First-principles data

Task: estimate the DFT-LDA result for Hf3Fe4In [R-3m].
Answer: calculated energy band gap 0.0 eV